First-principles data

According to SevenNet-l3i5 (machine-learned potential), hexagonal intermetallic LaTi₃ (P-6m2, #187) (remark: without LO-TO splitting) has a highest zone-center phonon of 211 cm⁻¹.
According to HSE06, cubic LiRu₂Si (lithium ruthenium silicide) (Fm-3m, #225) has a calculated band gap of 0.00 eV.
At the HSE06 level, tetragonal intermetallic ZrPt₂Ag (I4/mmm, #139) (remark: without LO-TO splitting) shows a highest zone-center phonon of 201 cm⁻¹.
At the r2SCAN level, cubic FrAlO₂ (francium aluminum oxide) (Fd-3m, #227) shows a bulk modulus of 102 GPa.
According to PBEsol, triclinic Mg₂Cd₄SeS₃Te₂ (P1, #1) has a formation energy of -0.72 eV per atom.
According to PET-OMAD-S (machine-learned potential), orthorhombic La₂Al₃C (lanthanum aluminum carbide) (Imm2, #44) has a formation energy of -0.16 eV per atom.
According to HSE06, Co4HfNbSi4 (Cmmm) (+0.8% uniaxial strain along [100]) (remark: without LO-TO splitting) has a highest zone-center phonon of 542 cm⁻¹.
According to r2SCAN+D3(BJ)-ATM, Sr4PBiO (I4mm) has a volume of 29.0 Å³ per atom.
At the r2SCAN level, NaLiZn2I6 (Cm) shows an electron effective mass of 0.36 electron masses.
At the PBEsol level, trigonal ZrMo₂SiC₄ (P3m1, #156) (biaxial ε_∥ = -0.5%, (10-10) plane) shows a density of states within about 0.2 eV of the Fermi level of 0.337 states/eV per atom, an energy relative to the unstrained cell of 0.524 meV/atom and a mean in-plane stress, positive in tension of -1.355 GPa.
According to HSE06, trigonal Ga₅B₃N₆As₂ (P3m1, #156) has a density of states within about 0.4 eV of the Fermi level of 0.057 states/eV per atom.
According to PET-OMAD-S (machine-learned potential), orthorhombic Mg₃Hf₃Ir₃InGa₂ (Imm2, #44) has a volume of 16.6 Å³ per atom.